Simulation summary

compound & theory & remark & result \\
\hline
SiH$_3$OH* → SiH$_2$OH* + H* on Mo(321) & harmonic transition-state theory on RPBE//rev-vdW-DF2 & it probably has a faster way to split & log10(k$_f$/s⁻¹) at 200 °C 13.0; log10(k$_f$/s⁻¹) at 300 °C 13.1; log10(k$_f$/s⁻¹) at 400 °C 13.1; log10 k$_b$ (s⁻¹ per site, unit coverages) at 300 °C 2.8; common logarithm of the reaction probability per molecule striking the surface from the gas at 300 °C 0.0 \\
OSiO* → SiO* + O* on Ru(10$\bar{1}$5) & harmonic transition-state theory on r2SCAN+rVV10//rev-vdW-DF2 & the same calculation in rev-vdW-DF2 missed its lab check on barriers & log10(k$_f$/s⁻¹) at 200 °C -0.9; log10(k$_f$/s⁻¹) at 300 °C 1.6; log10(k$_f$/s⁻¹) at 400 °C 3.3; log10 k$_b$ (s⁻¹ per site, unit coverages) at 300 °C -1.0 \\